| Compound | Symmetry | Functional | Result |
|---|---|---|---|
| La2PtSi3 | P6/mmm, hexagonal | r2SCAN | La 5d orbital occupancy per atom 2.1; barycentre of the filled part of the La 5d band referenced to the Fermi energy -2.52 eV; La 4f orbital occupancy per atom 0.2; barycentre of the filled part of the La 4f band referenced to the Fermi energy -2.00 eV; Pt 5d orbital occupancy per atom 8.9; barycentre of the filled part of the Pt 5d band referenced to the Fermi energy -3.91 eV |
| Ca2NiPaO6 | C2/m, monoclinic | r²SCAN+U | Ni 3d orbital occupancy per atom 8.0; DOS-weighted average of E − E_VBM over occupied Ni 3d states -3.42 eV; Pa 6d orbital occupancy per atom 1.7; DOS-weighted average of E − E_VBM over occupied Pa 6d states -3.38 eV; Pa 5f orbital occupancy per atom 1.6; DOS-weighted average of E − E_VBM over occupied Pa 5f states -2.00 eV |
| Ba3Au2Ga4 | C2/m, monoclinic | r2SCAN | Ba 5p orbital occupancy per atom 6.0; barycentre of the filled part of the Ba 5p band referenced to the Fermi energy -13.84 eV; Au 5d orbital occupancy per atom 9.7; barycentre of the filled part of the Au 5d band referenced to the Fermi energy -4.70 eV; Ga 4s orbital occupancy per atom 1.4; barycentre of the filled part of the Ga 4s band referenced to the Fermi energy -6.16 eV |
| BaIrO3 | C2/c | r2SCAN | Ba 5p orbital occupancy per atom 5.9; barycentre of the filled part of the Ba 5p band referenced to the Fermi energy -12.08 eV; Ir 5d orbital occupancy per atom 6.7; barycentre of the filled part of the Ir 5d band referenced to the Fermi energy -3.74 eV; O 2p orbital occupancy per atom 5.0; barycentre of the filled part of the O 2p band referenced to the Fermi energy -4.23 eV |
| RbBiGeSe3 | P21/m, monoclinic | r²SCAN+rVV10 | Rb 4p orbital occupancy per atom 6.0; DOS-weighted average of E − E_VBM over occupied Rb 4p states -11.20 eV; Bi 6s orbital occupancy per atom 2.0; DOS-weighted average of E − E_VBM over occupied Bi 6s states -10.19 eV; Bi 6p orbital occupancy per atom 2.2; Ge 4s orbital occupancy per atom 1.7 |
| CuIn4SnS8 | R3m, rhombohedral | r2SCAN | Cu 3d orbital occupancy per atom 9.7; barycentre of the filled part of the Cu 3d band referenced to the Fermi energy -2.31 eV; In 5s orbital occupancy per atom 0.9; barycentre of the filled part of the In 5s band referenced to the Fermi energy -7.62 eV; In 5p orbital occupancy per atom 1.5; Sn 5s orbital occupancy per atom 1.5 |
| Pt5CdSb | P4/mmm, tetragonal | r2SCAN | Pt 5d orbital occupancy per atom 9.1; barycentre of the filled part of the Pt 5d band referenced to the Fermi energy -2.96 eV; Cd 4d orbital occupancy per atom 10; barycentre of the filled part of the Cd 4d band referenced to the Fermi energy -8.69 eV; Sb 5s orbital occupancy per atom 1.6; barycentre of the filled part of the Sb 5s band referenced to the Fermi energy -10.49 eV |
| GaSbO4 | I41md, tetragonal | r2SCAN | Sb 5p orbital occupancy per atom 1.1; DOS-weighted average of E − E_VBM over occupied Sb 5p states -5.10 eV; O 2p orbital occupancy per atom 5.0; DOS-weighted average of E − E_VBM over occupied O 2p states -2.91 eV |
| La2Mg2Sn3 | C2/m, monoclinic | r2SCAN | La 5d orbital occupancy per atom 2.1; barycentre of the filled part of the La 5d band referenced to the Fermi energy -1.67 eV; La 4f orbital occupancy per atom 0.1; barycentre of the filled part of the La 4f band referenced to the Fermi energy -0.91 eV; Sn 5s orbital occupancy per atom 1.5; barycentre of the filled part of the Sn 5s band referenced to the Fermi energy -6.93 eV |
| Ba3Sr2Cu | C2/m, monoclinic | r2SCAN | Ba 5p orbital occupancy per atom 6.0; barycentre of the filled part of the Ba 5p band referenced to the Fermi energy -14.60 eV; Cu 3d orbital occupancy per atom 9.9; barycentre of the filled part of the Cu 3d band referenced to the Fermi energy -3.11 eV |
| Sc2CuIn | Fm-3m, cubic | r2SCAN | In 5p orbital occupancy per atom 3.0; barycentre of the filled part of the In 5p band referenced to the Fermi energy -2.23 eV |
| V2FeCoP2 | Pmc21, orthorhombic | r2SCAN | P 3p orbital occupancy per atom 3.7; barycentre of the filled part of the P 3p band referenced to the Fermi energy -5.72 eV |
| YScCu2 | P4/mmm, tetragonal | r2SCAN | Y 4d orbital occupancy per atom 2.3; barycentre of the filled part of the Y 4d band referenced to the Fermi energy -1.93 eV; Sc 3d orbital occupancy per atom 1.9; barycentre of the filled part of the Sc 3d band referenced to the Fermi energy -1.88 eV; Cu 3d orbital occupancy per atom 9.7; barycentre of the filled part of the Cu 3d band referenced to the Fermi energy -3.25 eV |
| Sc2Rh4Ir2B | I4/mmm, tetragonal | r2SCAN | B 2p orbital occupancy per atom 2.5; barycentre of the filled part of the B 2p band referenced to the Fermi energy -4.94 eV |
| ScNi4B4 | P42/nmc, tetragonal | r2SCAN | Sc 3d orbital occupancy per atom 1.8; barycentre of the filled part of the Sc 3d band referenced to the Fermi energy -2.86 eV; Ni 3d orbital occupancy per atom 8.7; barycentre of the filled part of the Ni 3d band referenced to the Fermi energy -2.93 eV; B 2p orbital occupancy per atom 2.7; barycentre of the filled part of the B 2p band referenced to the Fermi energy -4.88 eV |
| Zr2Ni2InSb | Pm, monoclinic | r2SCAN | Zr 4d orbital occupancy per atom 3.1; DOS-weighted average of E − E_VBM over occupied Zr 4d states -2.07 eV; Ni 3d orbital occupancy per atom 8.8; DOS-weighted average of E − E_VBM over occupied Ni 3d states -2.13 eV; In 5s orbital occupancy per atom 1.2; DOS-weighted average of E − E_VBM over occupied In 5s states -5.82 eV |
| LaPdAuGe2 | P4/nmm, tetragonal | r2SCAN | Au 5d orbital occupancy per atom 9.6; barycentre of the filled part of the Au 5d band referenced to the Fermi energy -4.99 eV; Ge 4s orbital occupancy per atom 1.5; barycentre of the filled part of the Ge 4s band referenced to the Fermi energy -8.77 eV; Ge 4p orbital occupancy per atom 2.9; barycentre of the filled part of the Ge 4p band referenced to the Fermi energy -3.19 eV |
| Rb2LaThS4 | P2/m, monoclinic | r²SCAN+rVV10 | Th 5f orbital occupancy per atom 0.5; barycentre of the filled part of the Th 5f band referenced to the Fermi energy -3.79 eV; S 3p orbital occupancy per atom 4.8; barycentre of the filled part of the S 3p band referenced to the Fermi energy -4.25 eV |
| MnAmSe3 | Cmcm, orthorhombic | r2SCAN | Mn 3d orbital occupancy per atom 5.3; barycentre of the filled part of the Mn 3d band referenced to the Fermi energy -3.46 eV; Am 6d orbital occupancy per atom 2.0; Am 5f orbital occupancy per atom 6.5; barycentre of the filled part of the Am 5f band referenced to the Fermi energy -0.59 eV; Se 4p orbital occupancy per atom 4.5 |
| La3CdAlS7 | P63, hexagonal | r2SCAN | S 3p orbital occupancy per atom 4.8; DOS-weighted average of E − E_VBM over occupied S 3p states -1.79 eV |
| Sr8PtAu2 | C2/m, monoclinic | r2SCAN | Pt 5d orbital occupancy per atom 9.6; barycentre of the filled part of the Pt 5d band referenced to the Fermi energy -3.15 eV; Au 5d orbital occupancy per atom 9.9; barycentre of the filled part of the Au 5d band referenced to the Fermi energy -4.80 eV |
| Ba4Cu2O7 | P21/c, monoclinic | r2SCAN | Ba 5p orbital occupancy per atom 5.9; DOS-weighted average of E − E_VBM over occupied Ba 5p states -10.77 eV; Cu 3d orbital occupancy per atom 9.1; DOS-weighted average of E − E_VBM over occupied Cu 3d states -2.94 eV; O 2p orbital occupancy per atom 5.2; DOS-weighted average of E − E_VBM over occupied O 2p states -1.73 eV |
| La5Zn2Ga5 | C2/m, monoclinic | r2SCAN | Ga 4s orbital occupancy per atom 1.2; barycentre of the filled part of the Ga 4s band referenced to the Fermi energy -5.98 eV; Ga 4p orbital occupancy per atom 2.3; barycentre of the filled part of the Ga 4p band referenced to the Fermi energy -1.53 eV |
| La3CuZn | Cmcm, orthorhombic | r2SCAN | Zn 3d orbital occupancy per atom 9.9; barycentre of the filled part of the Zn 3d band referenced to the Fermi energy -7.25 eV |